We ran DFT-HSE06 on KIn(OH)₄ (space group C2) and found that its calculated energy band gap is 5.03 eV. We ran DFT-HSE06 on Ca₃SbI₃ (space group Pm3̄m) and found that its calculated energy band gap is 2.06 eV. We ran DFT-HSE06 on AgHg₂AsO₄ (space group Pbam) and found that its calculated energy band gap is 1.86 eV. We ran DFT-HSE06 on RbAgO₂ (space group Cmcm) and found that its calculated energy band gap is 2.75 eV.